Simulation summary

formula & space group & system & method & mean IS (vs. CaSnO3 or SnO2) [mm/s] \\
\hline
BiSn5Au4 & No. 71 & 119Sn Mössbauer spectrum & r2SCAN meta-GGA & 2.46 \\
Sn6InIr4 & No. 121 & 119Sn Mössbauer spectrum & r2SCAN meta-GGA & 1.79 \\
Sn4I7Br & P3m1 & 119Sn Mössbauer spectrum & r2SCAN+rVV10 & 4.08 \\
Sn4Pt3PdLa2 & No. 115 & 119Sn Mössbauer spectrum & r2SCAN meta-GGA & 1.60 \\
Nb12ZnSn3 & Pmmm & 119Sn Mössbauer spectrum & r2SCAN meta-GGA & 1.41 \\
La2Rh3PtSn4 & P-4m2 & 119Sn Mössbauer spectrum & r2SCAN meta-GGA & 1.65 \\
Sn2Au3Ca2 & No. 166 & 119Sn Mössbauer spectrum & r2SCAN meta-GGA & 1.96 \\
CaPdSn4 & P21/m & 119Sn Mössbauer spectrum & r2SCAN meta-GGA & 2.41 \\
Sn3GeSe4 & No. 6 & 119Sn Mössbauer spectrum & r2SCAN+rVV10 & 3.29 \\
Sn3Tl2Te4 & No. 12 & 119Sn Mössbauer spectrum & r2SCAN+rVV10 & 3.38 \\
Sn5Pt & No. 140 & 119Sn Mössbauer spectrum & r2SCAN meta-GGA & 2.62 \\
Sn2Pt2Sr & No. 11 & 119Sn Mössbauer spectrum & r2SCAN meta-GGA & 1.72 \\